DFT results

compound; space group; case; theory; remark; result
KLa2RuO6; C2/m; -; TASK; not the ground state; largest spin moment on one atom 2.166 μB
cubic SrHfF₆; Fm3̄m; with the lattice vectors of CaHfF₆; HSE06; -; calculated smallest direct gap 9.601 eV
monoclinic CdMn₄Se₄Te; Cm; -; MACE-MPA-0 (machine-learned potential); "not the ground state; without LO-TO splitting"; highest zone-center phonon 199 cm⁻¹
trigonal Hg₃Zn₅S₅Se₃; P3m1; (0001) plane strained biaxially by -1.2%; HSE06; -; volume 22.9 Å³ per atom
Mg3SSe2; Immm; +2% biaxial strain in the (001) plane; PBEsol; -; calculated band gap 1.90 eV
orthorhombic BaAg₂GaSn; Imm2; -; PET-OMat-S (machine-learned potential); -; "shear modulus (Hill average) 14.97 GPa; Young's modulus (Hill average) 40.39 GPa; Poisson's ratio (Hill average) 0.349; longitudinal speed of sound in a polycrystal 3.059 km/s; transverse speed of sound in a polycrystal 1.472 km/s; elastic Debye temperature 166.2 K"
cubic Zr₆InZn; Pm3̄; -; r2SCAN; -; formation energy -0.21 eV per atom
trigonal AcScSeO₆; P312; -; r2SCAN; -; formation energy -2.46 eV per atom
monoclinic SnBrI; C2/m; -; DD-RSH-CAM; -; calculated band gap 2.93 eV
hexagonal YNi₂Ga; P6₃/mmc; -; SevenNet-0 (machine-learned potential); -; "shear modulus (Hill average) 31.12 GPa; Young's modulus (Hill average) 83.59 GPa; elastic constant C11 150.9 GPa; elastic constant C12 88.13 GPa; elastic constant C13 59.18 GPa; elastic constant C33 107.6 GPa"
HfInSeS; R3m; -; r²SCAN-L; -; "density of states within about 0.2 eV of the Fermi level 0.438 states/eV per atom; mean Fermi velocity 5.028 10⁵ m/s"
Ca2ZnPAs; Cmc21; -; PBEsol; -; calculated band gap 0.77 eV